First-principles data

DD-r2SCANH with spin-orbit coupling predicts that Ba2NI [#194] has a calculated Eg of 2.7 eV.
r2SCAN predicts that CaBe2Ge2-type Ni2NdAs2 has a ΔEf of -0.9 eV/atom.
r2SCAN+rVV10 predicts that ZnBN [#164] has a mass per unit volume of 4.58 g/cm³, a decomposition energy ΔEd (compound minus competing phases) of 26 meV atom⁻¹, an E_coh of 5.17 eV/atom and a Fermi-level density of states of 0.06 per eV per atom.
r2SCAN predicts that perovskite SnSrO3 [#62] has a high-frequency dielectric constant ε∞ (r2SCAN) of 3.99.
a learned potential, quasi-harmonic to first order, on a structure that the potential relaxed and DFT didn't gives Nb3Co2B6 (niobium cobalt boride) [#12] a MLIP-predicted CLTE at T = 300 K, averaged over the three axes of 5.6 ppm/°C, a linear thermal expansivity α averaged over 300–1000 K with a machine-learned force field of 7.1 ppm/°C, a Grüneisen γ (300 K, ML potential) of 1.55 and a thermal pressure coefficient αK_T at 300 K (MLIP) of 4.69 MPa/K.
HSE06 predicts that AgIO3 [#61] has a calculated Eg of 3.2 eV. Experimentally, AgIO3 (Pca21) has a band gap of 3.4 eV (approximate value).
the Bethe-Salpeter equation (on r2SCAN's bands) gives CsAgP2O6 [C2] (gap: G0W0) a Bethe-Salpeter binding energy Eb of the first singlet exciton of 1.793 eV, an energy of the first non-dark singlet exciton relative to the lowest singlet of 0.000 meV and an energy of the lowest singlet exciton relative to the lowest triplet of 520.3 meV.
PBEsol with the coupling to phonons predicts that NaSn2Bi2 [R-3m] has an electronic heat capacity coefficient γel of 10.12 mJ/(mol K²).